First-principles data

## surface reaction CHNH2_ads → CHNH_ads + H_ads on single-crystal W(110)
r²SCAN+rVV10//rev-vdW-DF2 results
remark: the same calculation in rev-vdW-DF2 missed its lab check
activation barrier from the adsorbed reactant: 0.76 eV

## non-crystalline InGaZnO4 formed by cooling at 270 kelvin per picosecond, 24 Ga atoms, melt-quench model no. 6, without defects
HSE06 on r²SCAN geometries results
remark: such values missed their lab check; a learned potential made the glass
mean size of the quadrupole coupling C_Q of ⁷¹Ga (over all): 17.2 MHz
mean size of the quadrupole coupling C_Q of ⁷¹Ga (over the 18 bonded to 4 O): 18.1 MHz
mean size of the quadrupole coupling C_Q of ⁷¹Ga (over the 5 bonded to 5 O): 16.1 MHz

## alpha-quartz SiO2 [P3221], C on O's site, in its lowest form at each charge
r2SCAN meta-GGA results
remark: the supercell may bias an open shell's anisotropy; not checked against measurements
lowest principal value of the elastic dipole (positive if it expands the crystal) (charge -1, Fermi level at the valence band top): -0.8 eV
middle principal value of the elastic dipole (positive if it expands the crystal) (charge -1, Fermi level at the valence band top): 1.4 eV
highest principal value of the elastic dipole (positive if it expands the crystal) (charge -1, Fermi level at the valence band top): 6.1 eV

## beta-Ga2O3, F_O–V_Ga, charge +1, spin 3/2, on the Ga site with 4 O at a mean 1.84 Å and the O site with 3 Ga at a mean 1.91 Å, about Cs symmetry, nucleus: O with 2 Ga at 1.87 to 1.99 Å, with the most spin, mean of 2 alike
HSE06 hybrid DFT results
remark: the ground state is unsure
principal ¹⁷O hyperfine value (smallest in size): 25.1 MHz
principal ¹⁷O hyperfine value (middle in size): 26.0 MHz
principal ¹⁷O hyperfine value (largest in size): -106 MHz
core-polarization part of the isotropic ¹⁷O hyperfine coupling: 38.0 MHz

## bare, unpassivated (110) RuAl, C atom (in C2H5Ga; bonded to 2 H, C and Ga) of reacted GaEt3 (split into C2H5Ga (on Al and Ru) and 2 × C2H5 (on Ru)), surface coverage 1.00 nm⁻²
RPBE ΔSCF on r²SCAN+rVV10 geometries results
remark: its lab check passed, but had no case like this; other products may be lower
core-level C 1s binding energy (from the Fermi level, calibrated to one measured line): 283.99 eV

## MoO2Cl2 adsorbed on Mo(321)
r²SCAN+rVV10//rev-vdW-DF2 results
remark: the same calculation in rev-vdW-DF2 missed its lab check on binding energies; some starts fell apart, so it may be short-lived
harmonic free energy of adsorption at 10 Pa (200 °C): -5.38 eV
harmonic free energy of adsorption at 10 Pa (300 °C): -5.09 eV
harmonic free energy of adsorption at 10 Pa (400 °C): -4.81 eV

## amorphous In-Ga-Zn oxide (In:Ga:Zn = 1:3:2), Zn atom (bonded to 4 O; 3.19 Å from the defect) at an O vacancy holding one H (charge -1; as H on metal; the missing O was bonded to 1 In, 1 Ga and 1 Zn; nearest metals Zn at 1.8 Å, In at 2.3 Å, Ga at 2.8 Å, Zn at 3.2 Å and Ga at 3.5 Å)
r2SCAN meta-GGA results
remark: not checked against measurements; a learned potential made the glass; metals trap two of the electrons, and in HSE06 such forms are almost never as stable as charge +1; includes a lasting rearrangement of the glass; without the cell's charged background, about 0.2 eV higher per unit of positive charge; with the core hole its sign may differ
initial-state Zn 1s binding-energy shift (relative to its element's mean in the defect-free film): 0.35 eV
initial-state Zn 1s binding-energy shift (relative to the same atom without the defect): 0.27 eV

## electron-impact cracking of Sn(NH2)2 gas to Sn(NH2)⁺ + NH2 + 2e⁻
PBE0-D3(BJ)//ωB97X-D3(BJ) results
remark: not checked against measurements
thermochemical threshold energy at 0 K: 9.75 eV

## surface reaction N2H4(ads) + Cl(ads) → NH2NH(ads) + HCl(ads) on Rh(111) bearing 4.0 preadsorbed Cl per nm², simulation cell of 1.01 nm² in the surface plane
r²SCAN+rVV10//rev-vdW-DF2 results
remark: not checked against measurements; an adsorbed state may be short-lived; the slab's lower magnetic state isn't used
reaction energy (each species adsorbed separately): 1.15 eV

## hexagonal Pd2Si [P-62m], O_i, p(O2) = 1 bar, compound formation neglected
PBEsol on rescaled r²SCAN geometries results
remark: not checked against measurements
log10 of the solubility in O atoms per host atom (100 °C): -3.0
log10 of the solubility in O atoms per host atom (400 °C): -3.6
log10 of the solubility in O atoms per host atom (800 °C): -3.7

## amorphous oxide with a metal composition of In:Ga:Zn = 1:1:2, O atom (bonded to 4 Zn at 1.93 to 2.08 Å), melt-quench model no. 5, without defects
r2SCAN meta-GGA results
remark: such values missed their lab check; a learned potential made the glass
quadrupole coupling C_Q of ¹⁷O: 1.69 MHz
field-gradient asymmetry η: 0.22

## fluorinated (-111) facet of m-HfO2 carrying 18.3 F per square nanometre, ligand transfer F* + SOCl2 → Cl* + SOFCl, which hands Cl to a top Hf atom (originally bonded to 5 F and 3 O), lateral cell area of 1.31 nm²
HSE06-D3(BJ)//r²SCAN+rVV10 results
remark: not checked against measurements; the starting site has a lower form; the surface is metastable, as it has a lower form
adsorption energy before reaction (negative if bound): -0.83 eV